crystal & case & theory & remark & result \\
\hline
pair of neutral Al and K atoms in vacuum & lowest-energy electronic solution found, head-on encounter, energy as E$_{CM}$ & scalar-relativistic MP2 & not checked against measurements & distance of closest approach at 1000 eV 0.4237 Å; distance of closest approach at 3000 eV 0.2594 Å \\
pair of neutral H and As atoms in vacuum & lowest-energy electronic solution found, head-on encounter, energy as E$_{CM}$ & scalar-relativistic Hartree-Fock & not checked against measurements & distance of closest approach at 1000 eV 0.1668 Å; distance of closest approach at 3000 eV 0.0858 Å \\
pair of neutral P and In atoms in vacuum & lowest-energy electronic solution found, head-on encounter, energy as E$_{CM}$ & scalar-relativistic ωB97M-V & not checked against measurements & distance of closest approach at 1000 eV 0.556 Å; distance of closest approach at 3000 eV 0.3771 Å \\
pair of neutral Y and Pb atoms in vacuum & lowest-energy electronic solution found, head-on encounter, energy as E$_{CM}$ & scalar-relativistic r²SCAN & not checked against measurements; lacks spin-orbit coupling, which matters here & distance of closest approach at 1 eV 2.205 Å; distance of closest approach at 3 eV 2.075 Å; distance of closest approach at 10 eV 1.845 Å; distance of closest approach at 30 eV 1.579 Å; distance of closest approach at 100 eV 1.261 Å \\
pair of neutral F and Cr atoms in vacuum & lowest-energy electronic solution found, head-on encounter, energy as E$_{CM}$ & scalar-relativistic ωB97M-V & not checked against measurements & distance of closest approach at 1000 eV 0.3869 Å; distance of closest approach at 3000 eV 0.2396 Å \\
an isolated pair of neutral Si and Sb atoms & lowest electronic state found, head-on collision, by centre-of-mass energy & scalar-relativistic MP2 & not checked against measurements & distance of closest approach at 1000 eV 0.553 Å \\
pair of neutral Rh and Cs atoms in vacuum & lowest-energy electronic solution found, head-on encounter, energy as E$_{CM}$ & scalar-relativistic ωB97M-V & not checked against measurements & distance of closest approach at 1000 eV 0.721 Å; distance of closest approach at 3000 eV 0.521 Å \\
pair of neutral K and Pd atoms in vacuum & lowest-energy electronic solution found, head-on encounter, energy as E$_{CM}$ & scalar-relativistic ωB97M-V & not checked against measurements & distance of closest approach at 1 eV 1.935 Å; distance of closest approach at 3 eV 1.768 Å; distance of closest approach at 10 eV 1.540 Å; distance of closest approach at 30 eV 1.306 Å; distance of closest approach at 100 eV 1.034 Å; distance of closest approach at 300 eV 0.807 Å \\
pair of neutral He and Br atoms in vacuum & lowest-energy electronic solution found, head-on encounter, energy as E$_{CM}$ & scalar-relativistic Hartree-Fock & not checked against measurements & distance of closest approach at 1 eV 1.892 Å; distance of closest approach at 3 eV 1.550 Å; distance of closest approach at 10 eV 1.172 Å; distance of closest approach at 30 eV 0.863 Å; distance of closest approach at 100 eV 0.610 Å; distance of closest approach at 300 eV 0.4064 Å \\
an isolated pair of neutral He and Bi atoms & lowest electronic state found, head-on collision, by centre-of-mass energy & scalar-relativistic PBE0 & not checked against measurements; lacks spin-orbit coupling, which matters here & distance of closest approach at 1 eV 2.147 Å; distance of closest approach at 3 eV 1.654 Å; distance of closest approach at 10 eV 1.269 Å; distance of closest approach at 30 eV 0.996 Å; distance of closest approach at 100 eV 0.720 Å \\
pair of neutral Co and Cs atoms in vacuum & lowest-energy electronic solution found, head-on encounter, energy as E$_{CM}$ & scalar-relativistic MP2 & not checked against measurements; less sure, as one determinant describes the pair poorly; far from CCSD(T), as second order isn't enough & distance of closest approach at 1 eV 1.867 Å; distance of closest approach at 3 eV 1.725 Å \\
pair of neutral Ar and Co atoms in vacuum & lowest-energy electronic solution found, head-on encounter, energy as E$_{CM}$ & scalar-relativistic ωB97M-V & not checked against measurements & distance of closest approach at 1 eV 2.145 Å; distance of closest approach at 3 eV 1.759 Å; distance of closest approach at 10 eV 1.450 Å; distance of closest approach at 30 eV 1.191 Å; distance of closest approach at 100 eV 0.903 Å; distance of closest approach at 300 eV 0.692 Å \\